Calculated properties

| compound | space group | theory | result |
|---|---|---|---|
| Rb2SbB3O8 | No. 14 | r2SCAN | elastic constant (C11) 190 GPa; elastic constant (C12) 26.1 GPa; elastic constant (C13) 39.1 GPa; elastic constant (C22) 119 GPa; elastic constant (C23) 32.3 GPa; elastic constant (C33) 93.2 GPa |
| La2HfN2S2 | No. 139 | r2SCAN | elastic constant (C11) 268 GPa; elastic constant (C12) 98.7 GPa; elastic constant (C13) 48.0 GPa; elastic constant (C33) 180 GPa; elastic constant (C44) 48.9 GPa; elastic constant (C66) 107 GPa |